Simulation summary

fluorinated bixbyite Y2O3(111), with 9.3 F per nm², etch step *YF3 + HF(g) → *YF3-F + H (on 1 O), where F is shared with Y (HF splitting its H-F bond), 1.94 nm² cell by r2SCAN+rVV10 (remark: not checked against measurements; an adsorbed atom ends beneath the surface; the surface has many forms, and lower ones may exist) => energy of the same dissociation (from the separated reactants to its lowest product found, which may be bonded otherwise than in the equation) -0.74 eV
hydroxylated hexagonal La2O3(0001), with 10.0 OH per nm², etch step HF(g) → F (on 1 La) + H (on 1 OH), with the surface's La-O parted (HF splitting its H-F bond, starting over La and O), 1.20 nm² cell by HSE06-D3(BJ)//r2SCAN+rVV10 (remark: not checked against measurements; other bonds change too; the surface has many forms, and lower ones may exist; the surface is metastable, as it has a lower form) => energy of the same dissociation (from the separated reactants to its lowest product found, which may be bonded otherwise than in the equation) -1.79 eV